{"compound": "TaCl3", "space_group": "C2/m", "method": "rVV10", "Ta spin magnetic moment m_s [Bohr magnetons]": 0.00}
{"compound": "C15 TaV2", "space_group": "Fd-3m", "method": "PBE+D3", "Ta spin magnetic moment m_s [Bohr magnetons]": 0.00, "V spin magnetic moment m_s [Bohr magnetons]": 0.00}
{"compound": "TaMn2", "space_group": "P63/mmc", "method": "revPBE", "Ta spin magnetic moment m_s [Bohr magnetons]": 0.04, "Mn spin magnetic moment m_s [Bohr magnetons]": 1.08}